Computed values

ZrGeSi (011) surface (space group Fdd2) / r2SCAN / E_surf 1.6 J/m2
CoRhAl₂ (space group Fm3̄m) / r²SCAN+rVV10 / formation energy -0.8 eV atom⁻¹
LiY₂SbO₆ (space group P2₁/c), neutral O-site vacancy, O-rich growth conditions / r2SCAN / E_f 4.4 eV
N₂H₈ThW₆S₂₀Br₁₄ (1̄11) surface (space group P1̄) / band alignment (HSE06, as a correction to r²SCAN+rVV10) (remark: about 0.7 eV more on a face of like energy) / E(O₂/H₂O) − EV (HSE06, pH 7) 0.57 eV
Y₄GaSe₈ (space group F4̄3m) / r²SCAN+rVV10 / average volume per atom 28 Å^3/atom
CuFeS₂ (100) surface (space group I4̄2d), slab: large / the study of adsorption in HSE06 (starting from r²SCAN's structures) / hybrid-DFT (HSE06) adsorption energy for *H -0.91 eV
Ta₃AlN (130) surface (space group Cmcm) / r2SCAN / E_surf 1.8 J/m2
Mg₆SiO₈ (space group Fm3̄m) / r2SCAN / B0 159 GPa
PaIrSi (space group F-43m) / HSE06 / calculated minimum vertical gap between the valence and conduction bands 1.05 eV / calculated SOC-corrected band gap 0.46 eV
Ni₇RhAs₇Se₈S (space group P1) / r2SCAN / B0 96 GPa
CoInTe2 (space group C2) / r²SCAN+rVV10 / formation energy -0.2 eV atom⁻¹
K4AgBiSe (space group Imma) / r²SCAN+rVV10 / shear modulus 8 GPa / Young's modulus (Y) 22 GPa